Relaxed structures from a DFT study of these cases:
- bis(ethylcyclopentadienyl)ruthenium adsorbed on a full inhibitor layer of thiophene (bound by thiophene → C4H3S* + ½ H2; 4.7 per nm²) on bare Cu(111)
- the reaction Ru(EtCp)2 → C14H17Ru* + H* (by C-H scission; Ru(EtCp)2 = bis(ethylcyclopentadienyl)ruthenium) at a full inhibitor layer of thiophene (bound by thiophene → C4H3S* + ½ H2; 4.7 per nm²) on bare Cu(111)
- bis(ethylcyclopentadienyl)ruthenium adsorbed on a full inhibitor layer of thiophene (bound by thiophene → C4H3S* + ½ H2; 4.7 per nm²), less one molecule per cell, on bare Cu(111)
- the reaction Ru(EtCp)2 → C14H17Ru* + H* (by C-H scission; Ru(EtCp)2 = bis(ethylcyclopentadienyl)ruthenium) at a full inhibitor layer of thiophene (bound by thiophene → C4H3S* + ½ H2; 4.7 per nm²), less one molecule per cell, on bare Cu(111)

They can include metastable forms and reference structures, such as a clean host or a free molecule. Learned potentials proposed many of the starting structures, and made any amorphous part.

A slab (C38Cu108H36RuS6), relaxed in r2SCAN+rVV10 with the first 54 atoms held:
189
Lattice="13.0813 0 0 -6.5407 11.3288 0 0 0 30" pbc="T T F"
Cu 2.907 0 6
Cu 7.267 0 6
Cu 11.628 0 6
Cu 0.727 1.259 6
Cu 5.087 1.259 6
Cu 9.448 1.259 6
Cu -1.454 2.518 6
Cu 2.907 2.518 6
Cu 7.267 2.518 6
Cu 0.727 3.776 6
Cu 5.087 3.776 6
Cu 9.448 3.776 6
Cu -1.454 5.035 6
Cu 2.907 5.035 6
Cu 7.267 5.035 6
Cu -3.634 6.294 6
Cu 0.727 6.294 6
Cu 5.087 6.294 6
Cu -1.454 7.553 6
Cu 2.907 7.553 6
Cu 7.267 7.553 6
Cu -3.634 8.811 6
Cu 0.727 8.811 6
Cu 5.087 8.811 6
Cu -5.814 10.07 6
Cu -1.453 10.07 6
Cu 2.907 10.07 6
Cu 1.454 0 8.056
Cu 5.814 0 8.056
Cu 10.174 0 8.056
Cu -0.727 1.259 8.056
Cu 3.634 1.259 8.056
Cu 7.994 1.259 8.056
Cu 1.454 2.518 8.056
Cu 5.814 2.518 8.056
Cu 10.174 2.518 8.056
Cu -0.727 3.776 8.056
Cu 3.634 3.776 8.056
Cu 7.994 3.776 8.056
Cu -2.907 5.035 8.056
Cu 1.454 5.035 8.056
Cu 5.814 5.035 8.056
Cu -0.727 6.294 8.056
Cu 3.634 6.294 8.056
Cu 7.994 6.294 8.056
Cu -2.907 7.553 8.056
Cu 1.454 7.553 8.056
Cu 5.814 7.553 8.056
Cu -5.087 8.811 8.056
Cu -0.727 8.811 8.056
Cu 3.634 8.811 8.056
Cu -2.907 10.07 8.056
Cu 1.454 10.07 8.056
Cu 5.814 10.07 8.056
Cu 0.001 0.001 10.096
Cu 2.167 1.239 10.073
Cu 6.52 1.236 10.093
Cu 10.886 1.277 10.143
Cu -0.027 2.473 10.126
Cu 4.336 2.502 10.091
Cu 8.724 2.476 10.096
Cu -2.176 3.77 10.083
Cu 2.176 3.772 10.055
Cu 6.507 3.756 10.073
Cu 0.009 5.023 10.148
Cu 4.377 5.036 10.149
Cu 8.711 5.027 10.056
Cu -2.171 6.267 10.116
Cu 2.175 6.293 10.077
Cu 6.528 6.303 10.083
Cu -0.005 7.524 10.106
Cu 8.697 7.567 10.132
Cu -2.187 8.786 10.077
Cu 2.205 8.803 10.126
Cu 6.538 8.819 10.134
Cu -4.366 10.045 10.1
Cu -0.022 10.055 10.108
Cu 4.35 10.052 10.107
Cu 2.167 11.312 10.1
Cu 4.337 7.54 10.154
Cu -2.184 11.324 10.156
Cu 7.251 4.988 12.034
Cu 2.889 0.002 12.096
Cu 11.629 0.032 12.069
Cu 2.875 2.515 12.105
Cu 7.286 2.492 12.057
Cu 0.745 3.718 12.107
Cu 9.39 3.768 12.052
Cu 2.892 5.01 12.067
Cu 9.419 6.248 12.063
Cu -1.428 7.503 12.138
Cu 0.707 8.799 12.059
Cu 0.642 11.324 12.129
Cu 9.405 1.224 12.219
Cu 5.052 1.28 12.226
Cu 5.038 3.739 12.18
Cu -1.458 5.001 12.2
Cu 0.757 6.251 12.221
Cu 5.113 6.262 12.217
Cu 2.855 7.526 12.24
Cu 7.268 7.554 12.195
Cu -3.626 8.799 12.177
Cu 5.075 8.849 12.158
Cu -1.49 10.005 12.18
Cu 2.918 10.073 12.201
Cu 7.241 10.112 12.175
Cu 0.724 1.202 12.303
Cu 11.589 2.553 12.267
H 1.488 2.556 13.094
C 5.91 7.078 13.826
C 5.013 2.448 13.875
C -1.609 3.785 13.902
C 2.005 6.653 13.878
C -2.552 8.95 13.854
C 2.526 11.062 13.855
C -5.317 11.13 13.975
H 2.273 0.032 14.197
H -5.366 10.043 14.181
H 7.764 6.07 14.399
S 6.421 3.265 14.525
S 0.929 10.712 14.492
C 7.044 6.852 14.616
S -2.43 7.376 14.616
H 0.507 8.043 14.632
S 4.983 8.342 14.625
H -2.208 10.962 14.636
H 10.709 0.915 14.664
H -0.004 1.492 14.709
S 9.899 3.856 14.662
H 0.387 4.224 14.67
S 2.986 5.45 14.693
C 9.696 0.553 14.791
H 3.167 1.789 14.832
C -2.217 9.895 14.826
C 4.135 2.259 14.944
C -0.679 4.177 14.871
C 1.217 7.26 14.859
C 0.328 0.497 15.02
H 5.963 11.223 15.123
C 7.153 7.672 15.767
C 7.659 0.341 15.902
C 8.91 0.89 15.922
C 6.111 8.549 15.902
C 5.817 3.348 16.123
C -1.223 4.513 16.129
C -1.948 7.997 16.139
C -1.878 9.364 16.092
C 4.582 2.754 16.189
C 10.491 4.393 16.173
C 2.344 5.779 16.242
C 1.415 6.787 16.173
C 1.03 0.646 16.342
H 7.975 7.601 16.471
H 6.867 0.442 16.628
H 9.263 1.525 16.723
H 0.817 2.834 16.742
H 5.956 9.284 16.681
H -4.736 9.922 16.792
H 6.377 3.829 16.912
H -1.616 9.98 16.945
H 9.826 4.586 17.004
H -0.623 4.833 16.973
H 0.898 7.188 17.036
H -1.757 7.338 16.972
C 1.214 1.878 17.053
H 4.001 2.675 17.098
H 2.706 5.252 17.113
C -4.82 10.958 17.081
H 4.116 10.774 17.435
C 2.313 0.226 18.237
C 1.994 1.621 18.224
Ru 0.159 0.487 18.344
H 10.784 2.011 18.25
C 4.63 11.133 18.315
C 11.22 1.164 18.758
H 2.293 2.348 18.965
H -3.646 11.042 18.988
H 5.524 9.275 19.194
C 5.373 10.343 19.247
H 0.047 3.662 19.256
H -1.676 3.948 19.489
C 11.99 1.225 19.966
C -0.739 3.735 20.009
C 5.875 11.217 20.261
H -0.523 4.58 20.664
C -0.832 2.438 20.805
H 6.481 10.927 21.107
H 0.092 2.28 21.368
H 11.448 2.527 21.55

A slab (C24Cu108H18S6), relaxed in r2SCAN+rVV10 with the first 54 atoms held:
156
Lattice="13.0813 0 0 -6.5407 11.3288 0 0 0 25" pbc="T T F"
Cu 2.907 0 6
Cu 7.267 0 6
Cu 11.628 0 6
Cu 0.727 1.259 6
Cu 5.087 1.259 6
Cu 9.448 1.259 6
Cu -1.454 2.518 6
Cu 2.907 2.518 6
Cu 7.267 2.518 6
Cu 0.727 3.776 6
Cu 5.087 3.776 6
Cu 9.448 3.776 6
Cu -1.454 5.035 6
Cu 2.907 5.035 6
Cu 7.267 5.035 6
Cu -3.634 6.294 6
Cu 0.727 6.294 6
Cu 5.087 6.294 6
Cu -1.454 7.553 6
Cu 2.907 7.553 6
Cu 7.267 7.553 6
Cu -3.634 8.811 6
Cu 0.727 8.811 6
Cu 5.087 8.811 6
Cu -5.814 10.07 6
Cu -1.453 10.07 6
Cu 2.907 10.07 6
Cu 1.454 0 8.056
Cu 5.814 0 8.056
Cu 10.174 0 8.056
Cu -0.727 1.259 8.056
Cu 3.634 1.259 8.056
Cu 7.994 1.259 8.056
Cu 1.454 2.518 8.056
Cu 5.814 2.518 8.056
Cu 10.174 2.518 8.056
Cu -0.727 3.776 8.056
Cu 3.634 3.776 8.056
Cu 7.994 3.776 8.056
Cu -2.907 5.035 8.056
Cu 1.454 5.035 8.056
Cu 5.814 5.035 8.056
Cu -0.727 6.294 8.056
Cu 3.634 6.294 8.056
Cu 7.994 6.294 8.056
Cu -2.907 7.553 8.056
Cu 1.454 7.553 8.056
Cu 5.814 7.553 8.056
Cu -5.087 8.811 8.056
Cu -0.727 8.811 8.056
Cu 3.634 8.811 8.056
Cu -2.907 10.07 8.056
Cu 1.454 10.07 8.056
Cu 5.814 10.07 8.056
Cu 6.505 1.243 10.091
Cu 2.185 1.257 10.088
Cu 10.894 1.278 10.127
Cu -0.026 2.509 10.091
Cu 4.353 2.503 10.097
Cu 8.732 2.476 10.104
Cu 2.188 3.754 10.086
Cu 6.513 3.755 10.078
Cu 10.904 3.769 10.093
Cu 0.001 5.046 10.14
Cu 4.383 5.041 10.129
Cu 8.717 5.022 10.059
Cu -2.167 6.266 10.124
Cu 2.18 6.291 10.079
Cu 6.535 6.3 10.088
Cu -0.007 7.53 10.108
Cu 8.698 7.559 10.13
Cu -2.192 8.782 10.09
Cu 2.203 8.819 10.132
Cu 6.525 8.793 10.117
Cu -4.359 10.039 10.088
Cu -0.027 10.037 10.095
Cu 4.343 10.055 10.117
Cu -2.179 11.305 10.127
Cu 2.172 11.317 10.087
Cu 6.531 11.318 10.068
Cu 4.341 7.535 10.167
Cu 7.27 4.971 12.046
Cu 11.675 0.026 12.077
Cu 0.727 1.251 12.097
Cu 7.269 2.478 12.069
Cu 0.776 3.743 12.072
Cu 9.401 3.763 12.081
Cu 2.927 4.996 12.06
Cu 9.421 6.245 12.062
Cu 0.712 8.828 12.081
Cu -5.823 10.089 12.099
Cu -3.688 11.31 12.073
Cu 0.635 11.309 12.061
Cu 5.038 1.221 12.226
Cu 9.432 1.23 12.214
Cu -1.44 2.53 12.244
Cu 2.91 2.505 12.189
Cu 5.093 3.745 12.162
Cu -1.457 4.983 12.228
Cu 5.115 6.232 12.231
Cu 0.747 6.285 12.22
Cu -1.445 7.507 12.151
Cu 7.269 7.538 12.196
Cu 2.86 7.551 12.21
Cu -3.659 8.818 12.207
Cu 5.066 8.865 12.167
Cu -1.478 9.999 12.194
Cu 2.877 10.129 12.252
C 5.935 7.004 13.84
C -2.57 8.855 13.848
C 9.474 0.045 13.899
C 4.412 2.131 13.875
C -1.63 3.633 13.899
C 1.749 6.936 13.858
H 7.869 6.151 14.412
H 11.555 0.062 14.548
H 2.488 1.349 14.549
S 5.014 8.337 14.516
H 0.38 4.12 14.585
C 7.14 6.944 14.553
S -2.301 7.294 14.603
H 0.752 8.735 14.591
H -2.312 10.89 14.599
S 5.576 3.184 14.66
S 9.91 3.619 14.731
S 2.617 5.667 14.686
C 10.508 0.114 14.837
S 7.98 0.22 14.788
C 3.338 1.991 14.764
C -0.674 4.047 14.829
C 1.329 7.847 14.83
C -2.22 9.828 14.791
C 7.305 7.947 15.55
C 6.242 8.798 15.634
C 3.458 2.704 15.978
C -1.761 9.323 16.03
C 4.627 3.415 16.067
C -1.173 4.36 16.112
C 1.709 7.53 16.149
C -1.744 7.954 16.083
C 10.103 0.285 16.175
C 10.55 4.186 16.212
C 2.419 6.356 16.235
H 8.188 8.028 16.172
C 8.736 0.357 16.31
H 6.097 9.627 16.309
H 2.708 2.684 16.76
H 4.98 4.03 16.882
H -0.546 4.691 16.932
H -1.437 7.313 16.894
H -1.462 9.957 16.856
H 10.788 0.372 17.009
H 1.473 8.15 17.005
H 9.917 4.334 17.075
H 2.836 5.89 17.116
H 8.162 0.497 17.214

A slab (C38Cu108H36RuS6), relaxed in r2SCAN+rVV10 with the first 54 atoms held:
189
Lattice="13.0813 0 0 -6.5407 11.3288 0 0 0 30" pbc="T T F"
Cu 2.907 0 6
Cu 7.267 0 6
Cu 11.628 0 6
Cu 0.727 1.259 6
Cu 5.087 1.259 6
Cu 9.448 1.259 6
Cu -1.454 2.518 6
Cu 2.907 2.518 6
Cu 7.267 2.518 6
Cu 0.727 3.776 6
Cu 5.087 3.776 6
Cu 9.448 3.776 6
Cu -1.454 5.035 6
Cu 2.907 5.035 6
Cu 7.267 5.035 6
Cu -3.634 6.294 6
Cu 0.727 6.294 6
Cu 5.087 6.294 6
Cu -1.454 7.553 6
Cu 2.907 7.553 6
Cu 7.267 7.553 6
Cu -3.634 8.811 6
Cu 0.727 8.811 6
Cu 5.087 8.811 6
Cu -5.814 10.07 6
Cu -1.453 10.07 6
Cu 2.907 10.07 6
Cu 1.454 0 8.056
Cu 5.814 0 8.056
Cu 10.174 0 8.056
Cu -0.727 1.259 8.056
Cu 3.634 1.259 8.056
Cu 7.994 1.259 8.056
Cu 1.454 2.518 8.056
Cu 5.814 2.518 8.056
Cu 10.174 2.518 8.056
Cu -0.727 3.776 8.056
Cu 3.634 3.776 8.056
Cu 7.994 3.776 8.056
Cu -2.907 5.035 8.056
Cu 1.454 5.035 8.056
Cu 5.814 5.035 8.056
Cu -0.727 6.294 8.056
Cu 3.634 6.294 8.056
Cu 7.994 6.294 8.056
Cu -2.907 7.553 8.056
Cu 1.454 7.553 8.056
Cu 5.814 7.553 8.056
Cu -5.087 8.811 8.056
Cu -0.727 8.811 8.056
Cu 3.634 8.811 8.056
Cu -2.907 10.07 8.056
Cu 1.454 10.07 8.056
Cu 5.814 10.07 8.056
Cu 6.495 1.243 10.122
Cu 2.18 1.253 10.08
Cu 10.901 1.277 10.144
Cu -0.022 2.513 10.076
Cu 4.362 2.495 10.114
Cu 8.723 2.473 10.106
Cu 2.194 3.746 10.089
Cu 6.523 3.753 10.083
Cu 10.894 3.768 10.087
Cu 4.393 5.043 10.129
Cu 8.713 5.026 10.065
Cu 0.013 5.051 10.11
Cu -2.171 6.267 10.11
Cu 2.192 6.284 10.079
Cu 6.537 6.296 10.1
Cu 0.003 7.531 10.094
Cu 8.702 7.562 10.133
Cu -2.194 8.786 10.079
Cu 2.197 8.806 10.098
Cu 6.527 8.789 10.108
Cu -0.03 10.046 10.105
Cu -4.37 10.058 10.085
Cu 4.355 10.062 10.123
Cu -2.183 11.298 10.118
Cu 2.173 11.326 10.101
Cu 6.491 11.319 10.098
Cu 4.343 7.534 10.17
Cu 0.699 1.243 12.062
Cu 7.249 2.472 12.114
Cu 0.789 3.753 12.054
Cu 9.398 3.766 12.076
Cu 2.946 4.988 12.065
Cu 7.276 4.967 12.067
Cu 9.43 6.243 12.075
Cu -1.41 7.505 12.099
Cu 0.729 8.834 12.071
Cu 2.88 10.068 12.141
Cu 7.234 10.102 12.092
Cu -3.687 11.315 12.084
Cu 0.664 11.314 12.099
Cu 11.59 0.028 12.229
Cu 9.449 1.291 12.226
Cu 2.917 2.503 12.192
Cu -1.426 2.578 12.213
Cu 5.121 3.75 12.159
Cu -1.417 5.001 12.175
Cu 0.779 6.281 12.2
Cu 2.861 7.55 12.216
Cu 7.275 7.544 12.193
Cu -3.672 8.862 12.173
Cu 5.077 8.853 12.163
Cu -1.48 9.973 12.205
Cu 5.026 1.164 12.276
Cu 5.104 6.244 12.258
C -1.162 3.805 13.84
C 5.919 7.07 13.843
C -2.534 8.855 13.811
C 10.128 0.474 13.9
C 3.94 1.734 13.859
C 1.697 7.039 13.864
H 0.975 3.734 14.323
S -2.518 7.178 14.32
H 2.04 0.795 14.446
H 7.801 6.091 14.372
C 7.139 6.939 14.521
H 0.268 8.565 14.496
S 5.096 8.45 14.559
S 2.311 10.863 14.647
H 12 1.259 14.696
C 2.808 1.524 14.7
S 4.933 2.921 14.696
C -0.045 3.846 14.682
S 2.694 5.938 14.776
C 0.987 7.806 14.792
C 11.106 0.674 14.877
S 10.513 3.969 14.854
C -2.243 9.62 14.941
H -2.185 10.701 14.892
H 7.738 2.858 15.172
C 7.392 7.92 15.52
C 6.383 8.83 15.637
C 2.709 2.321 15.829
H 6.149 4.898 15.924
C -0.327 4.031 16.048
C -2.14 7.52 15.956
C 10.824 0.096 16.136
C 3.828 3.161 16.065
C 1.253 7.515 16.143
H 8.291 7.94 16.124
C -2.031 8.875 16.127
C 7.614 3.221 16.186
C 3.089 10.752 16.171
C -1.672 4.113 16.302
C 2.171 6.505 16.299
H 6.308 9.666 16.314
H 1.833 2.328 16.465
H 3.742 4.131 16.545
C 6.763 4.306 16.592
H -0.024 10.951 16.645
H -2.021 6.728 16.678
H 3.859 0.141 16.824
H 0.432 4.121 16.814
Ru 5.676 2.344 16.937
H 11.479 0.192 16.996
H 0.775 8.021 16.973
H 2.642 10.216 16.995
H -1.809 9.318 17.088
H 9.378 2.321 17.199
C 8.604 3.077 17.208
H -2.168 4.255 17.248
H 2.557 6.101 17.223
H 5.096 6.493 17.242
C 6.04 0.287 17.35
C 4.633 0.537 17.459
C 7.231 4.773 17.853
C 8.374 4.02 18.203
C 5.195 6.205 18.291
C 6.686 1.038 18.393
C 4.439 1.483 18.506
H 4.565 5.327 18.462
H 7.252 6.792 18.469
H 7.749 1.075 18.58
C 6.643 5.893 18.642
H 3.492 1.903 18.812
H 4.809 7.029 18.895
C 5.71 1.792 19.096
H 8.915 4.108 19.138
H 6.739 5.678 19.713
C 5.93 2.654 20.292
H 6.936 3.077 20.253
H 5.23 3.495 20.264
H 4.734 1.441 21.643
C 5.739 1.865 21.59
H 6.451 1.04 21.65
H 5.885 2.506 22.46
